Calculated properties

Within HSE06 on r2SCAN+rVV10 geometries, Hf-doped 2H-MoS₂ (P63/mmc) with 4.17% of Mo sites substituted (7.7×10²⁰ cm⁻³) (bulk layered crystal, periodic array of neutral dopants, at the undoped r2SCAN+rVV10 lattice, no spin-orbit coupling) (remark: not checked against measurements) is found to have an energy of the conduction valley at K relative to the band edge in the undoped host of 0.001 eV and a change on doping in the energy of the conduction valley at K relative to the band edge of 0.030 eV.